First-principles data

With r2SCAN meta-GGA, we obtain for an O atom (bonded to 3 In and 2 Zn at 2.09 to 2.61 Å) in amorphous ternary oxide containing indium and zinc in a mole ratio of 5 to 1 (defect-free, melt-quenched sample 3) (remark: such values missed their lab check; a learned potential made the glass) a C_Q (e²qQ/h) of ¹⁷O of 2.05 MHz and an electric field gradient asymmetry parameter of 0.39.

With HSE06 hybrid DFT, we obtain for substitutional N on the O site near the interface of SiO2 on the polar faces of GaN (6.0 Å into amorphous SiO2 from interface 2 (N face, (000-1), of GaN), site bonded to 2 Si) (remark: one site in one model; a lower electronic state wasn't relaxed; includes a wider rearrangement of the stack; not converged with the cell's size; this method missed its lab check) an Et − Ev (+3/+2), GaN of 0.77 eV, an energy from the +3/+2 defect transition level up to the GaN CBM of 2.44 eV, a defect level (+3/+2) above EV of a-SiO2 of 1.79 eV and a trap depth below the conduction band of amorphous SiO2, +3/+2 transition of 5.68 eV.

With r2SCAN on HSE06 geometries, we obtain for the point defect Rh_Si in 3C-SiC (3C polytype, charge 0, spin 1/2, about C3v symmetry, nucleus: C with 3 Si at 1.87 to 1.89 Å and 1 Rh at 1.99 Å, 1.99 Å from the atom with the most spin, mean of 3 alike) a spin-up minus spin-down electron count in the atom's Voronoi cell of 0.032 electrons.

Calculations on Ga–N bond cleavage in Ga(OH)2(H2O)-NH2 (a cluster model of GaN) by HF in aqueous solution (3 additional explicit waters, etchant concentration 1 mol/L, via initial coordination of the entering group to the metal) with LC-ωPBE-D3(BJ)/SMD//B3LYP-D4 (remark: this method missed its lab check; includes the metal's uptake of water; the metal may hold too few waters) yield a ΔG of the reactant complex vs. separated reactants (25 °C) of 7.5 kJ/mol.

Calculations on a Si atom (in C3H9Si; bonded to 3 C, and to O of the surface) of reacted SiMe3F (split into C3H9Si (on O) and F (on Hf)) on HfO2(-111) (monoclinic, clean surface) (θ = 0.76 nm⁻²) with PBEsol ΔSCF on r2SCAN+rVV10 geometries (remark: not checked against measurements; other products may be lower) yield a core-level Si 2p3/2 binding-energy shift (relative to Si bonded to F and 3 C in gaseous SiMe3F) of -0.98 eV.

Calculations on the etch step (*Ge)2GeCl2 + H2O(g) → (*Ge)GeCl2(OH) + *GeH (H2O breaking the Ge-Ge back bond; once the site has reacted with 1 Cl2) on Ge(100)(2×1) with two Cl atoms per dimer (one on each Ge) (simulation cell of 1.28 nm²) with HSE06-D3(BJ)//r2SCAN+rVV10 with a ωB97M-V cluster correction (remark: r2SCAN+rVV10 missed its lab check on barriers; a higher saddle may lie on the way; includes the strain of a crowded layer; the saddle covers only a later part of the step; the saddle covers only part of the step) yield a reverse barrier of 0.89 eV.

Calculations on the reaction Rh(cyclo[CCHCHCHCH])* → Rh* + cyclo[CCHCHCHCH]* on Si-terminated MnP-type RhSi(011) (axes b < a < c) precovered with 15.2 Si per nm² (1.58 nm² cell) with harmonic transition-state theory on r2SCAN+rVV10//rev-vdW-DF2 (remark: the same calculation in rev-vdW-DF2 missed its lab check on clean surfaces' barriers; the surface itself rearranges; an adsorbed state may be short-lived; the saddle has no imaginary mode on a rigid slab) yield a log10 of the forward rate coefficient in s⁻¹ at 200 °C of -3.6, a log10 of the forward rate coefficient in s⁻¹ at 300 °C of -0.7 and a log10 of the forward rate coefficient in s⁻¹ at 400 °C of 1.4.

With rev-vdW-DF2, we obtain for the band of the Zn-O stretch of OH bonded to Zn (mixed with the Zn-O stretch of O bonded to Si and Zn; one mode per cell) at the reacting site before the step Zn-O-H* + HfCl4 → Zn-O-HfCl3* + HCl (earlier: ZnMe2 binds at O-H and loses Me as CH4, then H2O replaces the grafted group's Me with OH, releasing CH4) on Q³ α-cristobalite SiO2(101) surface (4.9 SiOH nm⁻²) (in-plane cell area of 1.6 nm²) (remark: such values missed their lab check in r2SCAN+rVV10; less sure, as it couples to atoms that were held) a vibrational frequency in the harmonic approximation of 649 1/cm.

Calculations on an O atom (bonded to 1 Ga and 2 Zn; 3.51 Å from the defect) at an O vacancy (charge +2; the missing O was bonded to 2 Ga and 1 Zn; nearest metals Ga at 2.7 Å, Ga at 3.2 Å, Ga at 3.3 Å, Zn at 3.4 Å and Ga at 3.5 Å) in amorphous ternary oxide containing gallium and zinc in a mole ratio of 1 to 1 with LAK on r2SCAN geometries (remark: such values missed their lab check; a learned potential made the glass; includes a lasting rearrangement of the glass) yield a C_Q (e²qQ/h) of ¹⁷O of 3.88 MHz.

Calculations on an ordered alloy with Be on 1 of 8 In sites in InP (space group F-43m) (neutral In7BeP8 cell of symmetry F-43m) with DFT (PBEsol) yield an average cell edge a reduced to the host unit cell of 5.757 angstrom.

With PBEsol on r2SCAN geometries, we obtain for iridium interstitial in amorphous Ta3N5 (total charge +2, sample mean over the set of cells) (remark: not checked against measurements; a learned potential made the glass; a lower path may be missing; charge or spin leaves the guest in some cells) a migration barrier over 10 Å from the lowest-energy site of 2.60 eV.

Calculations on a single Ir adatom at a B-type step on Ir(111) with Zn in every other edge site with RPBE (remark: the same calculation in r2SCAN+rVV10 missed its lab check on barriers; the adatom is metastable, as it's lower once it enters or rearranges the surface; the added element's arrangement is assumed) yield an exchange barrier for interlayer transport down the step, measured from the upper-edge site of 0.475 eV and an Ehrlich–Schwöbel barrier via atomic exchange (saddle-point energy at the step minus that on the terrace) of -0.198 eV.

Calculations on Sn substituting for one Si atom at a depth of 5.3 Å in Si-terminated ZrSi2(021) (c shortest, b longest axis (c < a < b)) with rev-vdW-DF2 (remark: not fully relaxed) yield a Sn height above the topmost atoms of the clean surface of -5.25 angstrom, a Sn off-centering distance of 0.03 angstrom, a Sn–Si nearest-neighbour distance of 2.72 angstrom, a Sn–Zr nearest-neighbour distance of 2.88 angstrom, a Bader charge on Sn of -0.28 e and a greatest distance moved by a host atom of 0.15 angstrom.

Calculations on the gas-phase dissociative ionization e⁻ + SnH3(OSiMe3) → SnH2(OSiMe3) + H⁺ + 2 e⁻ with CCSD(T)//ωB97X-D3(BJ) (remark: not checked against measurements) yield a thermochemical reaction threshold ΔE(0 K) of 16.78 eV.

Calculations on a Zn atom (bonded to 4 O at 1.90 to 2.20 Å) in amorphous ternary oxide containing gallium and zinc in a mole ratio of 1 to 2 (defect-free, melt-quenched sample 3) with r2SCAN meta-GGA (remark: such values missed their lab check; a learned potential made the glass) yield a ⁶⁷Zn NQCC (C_Q) of 21.2 MHz and an electric field gradient asymmetry parameter of 0.66.

Calculations on the band of the antisymmetric C-H stretch of CH3 bonded to N (the lower in wavenumber of 2 such; 2 modes per cell) at the reacting site after the step SiMe2(NMe2)2 → SiMe2(NMe2)* + NMe2* on bare α-Al2O3(0001) (1.4 nm² cell) with rev-vdW-DF2 (remark: other bonds also changed, which the equation doesn't show; the product may have lower forms) yield a mean length of the bonds involved in the stretch of 1.103 angstrom.

Calculations on an added As atom (bonded to 3 Si at 2.39 to 2.42 Å; 0.5 Å into the Si from the interface) at a Si dangling bond (backed by three Si, a model of the Pb1 centre) with As in place of the Si (charge 0; 0.5 Å into the Si from the interface) in a stack of SiO2/Si(001) with HSE06 ΔSCF (remark: atoms' shifts narrowly missed their lab check; one small model of the interface) yield a difference of the As 3d binding energy from that of gaseous AsH3 (the solid's counted from the valence band maximum of Si, and the gas's from the vacuum level) of -8.21 eV.

With r2SCAN+rVV10//rev-vdW-DF2, we obtain for the reaction cyclo[CCCH2CHCHCHCHCH2]* → cyclo[CCCH2CHCHCHCHCH]* + H* on Al/Cu-terminated θ-CuAl2(101) (remark: not checked against measurements) a reaction energy for separately adsorbed reactants and products of -0.33 eV.

With PBEsol on HSE06 geometries, we obtain for the (F_O + Be_Ga) complex in beta-Ga2O3 (space group C2/m, no. 12) (charge +1, spin 1/2, on the Ga site with 4 O at a mean 1.84 Å and the O site with 3 Ga at a mean 1.91 Å, about C1 symmetry, nucleus: Ga with 4 O at 1.82 to 1.87 Å, 3.38 Å from the atom with the most spin) (remark: the isotropic part lacks core polarization) an isotropic hyperfine parameter a(⁶⁹Ga) of -27.5 MHz and a b(⁶⁹Ga) (axial hf term, A∥ = a + 2b) of 0.74 MHz.

With HSE06 on r2SCAN geometries, we obtain for an additional antimony atom in an amorphous SiBCN matrix containing 8% hydrogen (total charge 0, sample mean over the set of cells) (remark: not checked against measurements; the glass is a bond-switching model; charge or spin leaves the guest in some cells; the guest binds to a flaw of the glass in some cells; may be too low, as a lower state was found) a migration barrier over 10 Å from the lowest-energy site of 2.52 eV.

With rev-vdW-DF2, we obtain for a GaS monolayer on a polar CuGaP2Se6 monolayer ((√3×√3)R30° on (1×1), polar layer strained to fit, with GaS on its Cu-free face and its dipole pointing away from that face) (remark: not checked against measurements) a ΔV (vacuum above minus vacuum below) of -0.326 V.

Calculations on an O atom (of a hydroxyl; neighbours Zn at 2.08 Å (which has 4 O), Zn at 2.11 Å (4 O), In at 2.13 Å (5 O); H at 0.988 Å; 0.99 Å from the defect) at interstitial H (charge +1; as a hydroxyl; nearest metals Zn at 2.4 Å, Zn at 2.6 Å, Ga at 2.6 Å, In at 2.8 Å and Ga at 2.8 Å) in amorphous mixed oxide of indium, gallium and zinc in the atomic proportions 1:1:2 with r2SCAN with a full core hole (remark: such values missed their lab check; a learned potential made the glass) yield an O K-edge XANES onset shift (same atom, with defect minus without) of 2.42 eV and an O K-edge XAS spectral centroid relative to that of the same atom in the absence of the defect of 0.88 eV.

With transition-state theory with Eckart tunneling on PBE0-D3(BJ)//ωB97X-D3(BJ), we obtain for the gas-phase conversion of SiCl(CH3)3 to SiBr(CH3)3 via protonolysis by HBr with release of HCl (remark: the same calculation in ωB97M-V missed its lab check on rates) a common logarithm of the high-pressure limiting rate coefficient in cm³ molecule⁻¹ s⁻¹ at 100 °C of -31.8, a common logarithm of the high-pressure limiting rate coefficient in cm³ molecule⁻¹ s⁻¹ at 200 °C of -27.8, a common logarithm of the high-pressure limiting rate coefficient in cm³ molecule⁻¹ s⁻¹ at 300 °C of -25.2 and a common logarithm of the high-pressure limiting rate coefficient in cm³ molecule⁻¹ s⁻¹ at 400 °C of -23.3.

Calculations on the point defect Co_Ti in antiferrodistortive SrTiO3 (charge 0, spin 1/2, about C1 symmetry, nucleus: O with 1 Ti at 1.93 Å, 1 Co at 1.94 Å and 4 Sr at 2.66 to 2.78 Å, 1.94 Å from the atom with the most spin) with PBEsol on HSE06 geometries (remark: some of the distortion may be the host's own) yield an isotropic ¹⁷O hyperfine constant A_iso of -2.00 MHz, an anisotropic part b of the ¹⁷O hyperfine interaction (A∥ = a_iso + 2b) of -4.97 MHz, a ¹⁷O NQCC of -4.50 MHz and a spin-up minus spin-down electron count in the atom's Voronoi cell of 0.023 electrons.

Calculations on Fe on Be's site in wurtzite BeO (space group P63mc) (in the growth that favours it most, with chemical potentials relative to the elements of 0 eV for Fe and -3.06 eV for Be) with r2SCAN with HSE06 band edges (remark: not checked against measurements) yield an energy of formation for net charge +2 with the electron chemical potential at the VBM of -2.36 eV, an energy of formation for net charge +1 with the electron chemical potential at the VBM of -1.66 eV, an energy of formation for net charge 0 with the electron chemical potential at the VBM of 2.14 eV, an energy of formation for net charge -1 with the electron chemical potential at the VBM of 8.72 eV, an energy of formation for net charge -2 with the electron chemical potential at the VBM of 17.43 eV and a formation energy (EF = Eg/2) of 2.14 eV.

Calculations on a surface N atom (bonded to 2 Si; 3.6 Å below the adsorbate-free surface's top heavy atom) beside reacted RuO4 (turned into H2NO4Ru (with NH2 from the slab, on Si)) on amorphous Si2N2O slab with 1.7 NH2/nm², 3.4 OH/nm² and 3.4 NH/nm² on its surface (θ = 0.85 nm⁻²) with r2SCAN+rVV10 (remark: one small patch, and a learned potential made the glass; the surface is metastable, as it has a lower form; other products may be lower) yield a shortest N–Si bond of 1.73 angstrom and a longest N–Si bond of 1.74 angstrom.

With HSE06 on r2SCAN geometries, we obtain for an O atom (bonded to 4 In; 2.72 Å from the defect) at interstitial H (charge -1; as a hydroxyl; nearest metals In at 2.5 Å, In at 2.5 Å, In at 2.8 Å, In at 3.0 Å and In at 3.3 Å) in amorphous ternary oxide containing indium and gallium in a mole ratio of 3 to 1 (remark: such values missed their lab check; a learned potential made the glass; it may ionize in a larger cell; metals trap two of the electrons, and in HSE06 such forms are almost never as stable as charge +1; includes a lasting rearrangement of the glass) a C_Q (e²qQ/h) of ¹⁷O of -1.91 MHz.

With PBEsol ΔSCF on r2SCAN+rVV10 geometries, we obtain for a Si atom (in SiH3; bonded to 3 H, and to N of the surface) of the adsorbed product of the step N-H* + SiH3(NiPr2) → N-SiH3* + HNiPr2 on TiN(111), with a full layer of NH in the places of the next N (coverage 1.08 per nm²) (remark: its lab check passed, but had no case like this; an idealized termination; the product may have lower forms; the hole is probably overscreened in this small cell) a Si 2p3/2 core-level binding energy (CLBE, Fermi-level reference, aligned to one measured peak) of 100.94 eV.

With r2SCAN meta-GGA, we obtain for a Zn atom (neighbours O at 1.86, 1.93, 2.05 and 2.08 Å; nearest metal In at 2.84 Å; 2.71 Å from the defect) at an O vacancy (charge +2; the missing O was bonded to 2 Ga and 2 Zn; nearest metals Ga at 1.7 Å, Zn at 2.1 Å, Ga at 2.5 Å, Zn at 2.7 Å and Ga at 3.1 Å) in low-density non-crystalline InGaZnO4 (mass density 4.75 g/cm³) (remark: such values missed their lab check; a learned potential made the glass; includes a lasting rearrangement of the glass) a ⁶⁷Zn NQCC (C_Q) of -26.4 MHz and an electric field gradient asymmetry parameter of 0.68.

With RPBE ΔSCF on r2SCAN+rVV10 geometries, we obtain for a surface Al atom (bonded to 8 Al, and to W of the adsorbate; 0.1 Å below the adsorbate-free surface's top heavy atom; one of 3 alike) beside the adsorbed product of the step W(CO)5* → W(CO)4* + CO* (earlier: W(CO)6 dissociates at its bond to CO) on bare Al(111) (coverage 0.91 per nm²) (remark: its lab check passed, but had no case like this; the product may have lower forms) an Al 2p3/2 core-level binding energy (CLBE, Fermi-level reference, aligned to one measured peak) of 72.62 eV and an Al 2p3/2 binding energy shift relative to the substrate peak of -0.02 eV.

Calculations on a bilayer of H-MoSTe (S-Mo-Te from the bottom) on H-MoSTe (Te-Mo-S from the bottom) in AbA BcB stacking (site letters run upward through the stack, cations lowercase and anions uppercase) with r2SCAN+rVV10 (remark: not checked against measurements) yield an interlayer distance between facing atomic planes of 2.994 angstrom, an out-of-plane potential difference (top minus bottom, in vacuum) of -80.4 mV, a rigid-layer shear mode frequency of 17.7 1/cm, an ω_LBM (rigid layers) of 31.0 1/cm, an EVB(K) − E_(VB−1)(K) of 80 meV and an avg. ESP at upper-layer atoms minus avg. ESP at lower-layer atoms of -79.0 mV.

With r2SCAN meta-GGA, we obtain for a Ga atom (bonded to 4 O; 3.89 Å from the defect) at an O vacancy (charge +2; the missing O was bonded to 2 In and 1 Ga; nearest metals Ga at 2.1 Å, In at 2.2 Å, In at 2.3 Å, In at 3.1 Å and Zn at 3.4 Å) in amorphous mixed oxide of indium, gallium and zinc in the atomic proportions 3:1:1 (remark: such values missed their lab check; a learned potential made the glass) a ⁷¹Ga C_Q of -16.5 MHz and an electric field gradient asymmetry parameter of 0.35.